Calculated properties

r2SCAN+rVV10//rev-vdW-DF2 gives SiClI* → SiCl* + I* on the Si-terminated NbSi2(10-12) surface (remark: not checked against measurements) a surface reaction energy ΔE, each adsorbate in its own cell of -1.10 eV.

r2SCAN+rVV10//rev-vdW-DF2 gives the elementary step SiHF2* + * → SiHF* + F* on C54-TiSi2(111) with Si termination (remark: the same calculation in rev-vdW-DF2 missed its lab check) an energy barrier for the surface reaction from the adsorbed initial state of 0.44 eV.

DFT-r2SCAN gives the fcc Rh(111) / fcc Ir(111) junction (the lowest in energy of 3 small samples, listed from the bottom up, strained by up to 0.6%, close-packed rows parallel, with about 25% of the atoms exchanged at random between the two interfacial planes) (remark: the mixing is imposed, and needn't be stable) a closest Rh–Ir contact between the rhodium below and the iridium above of 2.68 Å.

r2SCAN-D4//ωB97X-D3(BJ) gives gaseous CoCl2(NHMe2) (name: dichloro(dimethylamine)cobalt) (remark: not checked against measurements; an electronic state is unsure) a VDE of the anionic complex of weakly interacting fragments of 2.90 eV.